Formula & System & Method & Remark & ¹⁷O quadrupolar coupling constant C_Q [MHz] \\
\hline
InGaZnO$_{4}$ (amorphous, quench rate = 270 K/ps) & O atom (bonded to 2 In, 1 Ga and 1 Zn; 2.78 Å from the defect) at an O vacancy holding one H (charge -1; as H on metal; the missing O was bonded to 1 In and 3 Zn; nearest metals In at 1.6 Å, In at 1.8 Å, Zn at 2.0 Å, Zn at 3.6 Å and In at 3.9 Å) & HSE06 on r2SCAN geometries & such values missed their lab check; a learned potential made the glass; metals trap two of the electrons, and in HSE06 such forms are almost never as stable as charge +1; includes a lasting rearrangement of the glass; the sign means little, as η is near 1 & -3.49 \\